Calculated properties

Calculations on a two-dimensional crystal of ScSbSe2Te (space group Cm) (number of layers: 2) with r²SCAN+D3(BJ) (remark: doubtful) yield an ionization potential of 4.0 eV.
Calculations on the (010) surface of HfTi2SiO8 (space group Cmm2) (thickness t = 9.7 Å) with HISS+SOC yield an ionization potential of 8.6 eV.
Calculations on a (010) film of Al2BAs3 (about 11 Å thick (on the ordered crystal's own axes)) with PBEsol+D3 yield an ionization potential of 4.6 eV.
With r2SCAN, we obtain for the (11-20) surface of Sr2AuN (space group R-3m) (thickness t = 5.7 Å) an ionization potential of 2.7 eV.